Simulation summary

According to RPBE, a (0001)-oriented ZnSiO3 ilmenite surface has an adsorption energy of atomic hydrogen at the GGA-RPBE level of 1.22 eV. According to RPBE, a (001)-oriented Cu2PtSiSe4 surface [I-42m, #121] has an adsorption energy of atomic hydrogen at the GGA-RPBE level of -0.34 eV. At the RPBE level, a (111)-oriented L12 TiPt3 surface [Pm-3m, #221] shows an adsorption energy of atomic hydrogen at the GGA-RPBE level of -0.36 eV, a ΔE_OH* (RPBE) of -0.51 eV and a RPBE adsorption energy of H relative to that of OH of 0.15 eV. At the RPBE level, a (001)-oriented VW6MnZn8Al16 surface [Pm, #6] (slab: large) shows an adsorption energy of atomic hydrogen at the GGA-RPBE level of -0.35 eV.